Calculated properties

formula	theory	remark	result
Fm-3m La(100) on F-43m AlP(110)	r2SCAN+rVV10 with HSE06 band edges	this method failed a lab check: a barrier's change between two metals on one substrate	Schottky barrier Φ_n 0.622 eV; Schottky barrier Φ_p 1.64 eV
orthorhombic CaSc2O4(100)/chalcopyrite AgGaTe2(103) heterointerface	r2SCAN+rVV10 with HSE06 band edges	-	hole barrier from CaSc2O4 into AgGaTe2 -1.75 eV; electron barrier from AgGaTe2 into CaSc2O4 2.38 eV
orthorhombic K2S3(110)/C54 RuAl2(111) heterointerface	r2SCAN+rVV10 with HSE06 band edges	-	hole barrier from K2S3 into RuAl2 -0.946 eV; electron barrier from RuAl2 into K2S3 0.828 eV
Im-3m Li(111) on I4/mcm CuAl2(110)	r2SCAN+rVV10	-	interfacial work of separation 2.10 J m⁻²; minimum atom–atom distance between film and substrate 2.53 Å; CPD -1.55 eV
Ni(111) deposited on polar orthorhombic hafnia-structured ZrO2(100)	r2SCAN+rVV10	-	equilibrium interfacial distance d_0 1.57 Å
I4/mcm Zr2Si(211) on Fd-3m LaMg2(111)	r2SCAN+rVV10	-	interfacial work of separation 2.29 J m⁻²; minimum atom–atom distance between film and substrate 2.63 Å; CPD 0.942 eV
Ta5Si3/SiGe(001) Schottky junction	r2SCAN with HSE06 band edges	-	Schottky barrier Φ_n 0.678 eV; Schottky barrier Φ_p 0.356 eV
monoclinic ZrSe3(001) covered by tetragonal CdZnTe2(100) [zincblende (110)]	r2SCAN+rVV10	-	interfacial work of separation 0.214 J m⁻²; minimum atom–atom distance between film and substrate 3.55 Å; interface dipole potential step ΔV 0.127 eV
cubic Ge(110) covered by cubic Mg2Ge(110), fit 3	r2SCAN+rVV10	-	interfacial work of separation 1.57 J m⁻²; minimum atom–atom distance between film and substrate 2.47 Å; interface dipole potential step ΔV -0.719 eV
m-LaVO4(001) covered by face-centered cubic Al(110)	r2SCAN+rVV10	this method failed a lab check: work of separation	interfacial work of separation 0.870 J m⁻²
orthorhombic Ag2O3(010) covered by monoclinic TaON(100)	r2SCAN+rVV10	-	interfacial work of separation 1.61 J m⁻²; minimum atom–atom distance between film and substrate 1.91 Å; interface dipole potential step ΔV 0.728 eV
VSe2/1L-α-In2Se3 (octahedral In down) junction	r2SCAN+rVV10	-	rigid work of separation 0.259 J m⁻²; monolayer–substrate separation 3.42 Å; contact work function 5.23 eV; vacuum level shift on adding the 2D layer -1.17 eV